Simulation summary

## tetragonal Ag2Si [#129]
HSE12s results
theoretical energy band gap: 0.00 eV

## tetragonal Ga4AsBi3 [#121]
r²SCAN-L results
theoretical energy band gap: 0.00 eV

## triclinic Ba4BiAs3O10 [#1]
PBEsol results
remark: doubtful
theoretical energy band gap: 2.34 eV

## hexagonal ZnMoN2 [#186], (10-10) biaxial strain, ε = +3%
PBEsol results
theoretical energy band gap: 0.00 eV

## tetragonal PTO
HSE06 results
theoretical energy band gap: 3.06 eV

## tetragonal KCaBi [#129]
DSH results
theoretical energy band gap: 1.76 eV

## tetragonal CaHfNbIr2 [#119]
revTPSS results
theoretical energy band gap: 0.00 eV

## SbS2 [P21]
TASK results
theoretical energy band gap: 1.69 eV